First-principles data

formula	case	functional	remark	result
SiH₄* → SiH₃* + H* on Rh(111) with 1.3 hfac ligands per nm² preadsorbed	1.57 nm² cell, hfac: hexafluoroacetylacetonate	harmonic transition-state theory on rev-vdW-DF2	this method missed its lab check on clean surfaces' barriers; an adsorbed state may be short-lived; only a state on top of the layer, and a chemisorbed one may have been missed; it may split as it lands; no saddle, as the path falls straight to the products; further bonds break past the saddle	base-10 logarithm of the forward reaction rate constant in s⁻¹ at 200 °C 12.8; base-10 logarithm of the forward reaction rate constant in s⁻¹ at 300 °C 12.8; base-10 logarithm of the forward reaction rate constant in s⁻¹ at 400 °C 12.8
the reaction Hf(NH)I2* + H* → Hf(NH)I* + HI* on Hf/N-terminated HfN(100)	-	harmonic transition-state theory on optB88-vdW//rev-vdW-DF2	the same calculation in rev-vdW-DF2 missed its lab check on barriers; a lower minimum lies just before the saddle; the saddle is mainly another motion than the bond's breaking; a reactant or product has no intact minimum	log10 of the forward rate constant in site⁻¹ s⁻¹ at 200 °C and unit coverages -18.1; log10 of the forward rate constant in site⁻¹ s⁻¹ at 300 °C and unit coverages -12.5; log10 of the forward rate constant in site⁻¹ s⁻¹ at 400 °C and unit coverages -8.5